Compound; Symmetry; Theory; Remark; Mixing energy relative to ZrSnSSe3 and ZrTiSSe3 in the Cm structure [meV per atom]
Zr2TiSnS2Se6; P1, no. 1; optPBE-vdW; doubtful: it includes the strain energy of another functional's geometry; 5.176